Calculated properties

Crystal, Space group, Case, Theory, Remark, Result
germanium dioxide, "P6322, No. 182", -, DFT (PBE), -, direction-averaged hole mass mh (harmonic mean) 2.523 m₀
aluminum monosulfide, -, "Ge_Al in a sheet, substituted fraction x = 1/18", DFT (LDA), doubtful, M_tot per cell 0.000 μB; maximum atom-resolved spin moment 0.000 μB
Sr3Zn6Sb5As, P31m, -, PW91, -, density of electronic states g(E) within roughly 0.4 eV on either side of the Fermi level 0.046 states/eV per atom; mixing enthalpy with respect to P-3m1 SrZn2Sb2 and P-3m1 SrZn2As2 5.648 meV per atom
Mg3Sn2PbS3Se3, Cm, -, PET-OMat-S (machine-learned potential), -, atomic volume 23.4 Å3/atom
ordered Hf0.5Zr0.5In, "P21/m, No. 11", "(010) surface, 6.1 Å thick", DFT (LDA), -, WF 4.45 eV
AgCuZn3, P3m1, -, DFT (LDA), -, density of electronic states g(E) within roughly 0.2 eV on either side of the Fermi level 0.341 states/eV per atom
As1 Ga1 In1 N1, "P3m1, No. 156", "neutral In_Ga, 36 atoms per supercell", PBE+D3(BJ), -, density of electronic states g(E) within roughly 0.4 eV on either side of the Fermi level 0.302 states/eV per atom
InGa3Sb4, P-43m, -, MACE-MPA-0+D3(BJ) (machine-learned potential), -, bulk modulus 52 GPa
FeNbSe4, Cm, "sheet, 2 layers", PBE+D3(BJ), doubtful, cleavage energy 0.53 J/m²
Hf2 N8 Sn3 Zr1, "C2/m, No. 12", -, DFT (PBE), -, mixing enthalpy with respect to R-3m Hf3Sn3N8 and R-3m Zr3Sn3N8 1.340 meV per atom
manganese arsenide, "Pnma, No. 62", "(001) surface, 11.9 Å thick", DFT (PBEsol), -, average nearest-neighbor distance ⟨dNN⟩ 2.356 Å; distance between the top and bottom atomic planes of the slab 11.21 Å; separation of the closest pair of atoms 2.315 Å
Pb1 S1 Se1 Sn1, "R3m, No. 160", -, optB88-vdW, -, calculated smallest direct gap 0.166 eV